At the r²SCAN level, GdYO2F2 (space group C2/m) shows a Hill shear modulus of 66.89 GPa, a Young's modulus (Voigt–Reuss–Hill average) of 173.7 GPa, a highest Γ-point phonon frequency of the simulation cell of 560.7 cm^-1, a largest atomic spin magnetic moment of 6.922 μ_B, an energy of mixing ΔE_mix (reference states: GdOF and YOF, both in space group R-3m) of 1.861 meV per atom and a Poisson's ratio from the Hill-averaged bulk and shear moduli of 0.298.

According to r²SCAN+D3(BJ), Pt₅S₃Se₅Te₂ (space group P3m1) (at 4 GPa) has a lowest optical phonon frequency at Γ (imaginary shown as negative) of 27.78 cm^-1.

At the r²SCAN+rVV10 level, KYIn2I3Cl3 (space group P1) shows a V/N of 36.9 Å³/atom.

According to HSE06, Mg₂SbN (space group R-3m) has an incompressibility of 82 GPa.

At the LDA (VWN) level, CuAuSn₂Sb₂ (space group P-4m2) (remark: doubtful: it includes the strain energy of another functional's geometry) shows an energy of mixing ΔE_mix (reference states: AuSnSb and CuSnSb, both in space group F-43m) of 10.95 meV per atom.

According to PBEsol, bcc barium (-1.5% biaxial strain in the (001) plane) has an electrical resistivity at 300 K of 31.1 micro-ohm cm. Experimentally, unstrained Ba (bcc, Im-3m) has a resistivity of 36 μΩ cm (273 K).

At the r²SCAN level, Mg₂Sb₂S₄BrCl (space group Cm) shows a V/N of 23.4 Å³/atom.

According to r²SCAN, SrCd₂TeO₆ (space group R-3) has a calculated lowest direct band-gap energy E_dir of 2.281 eV.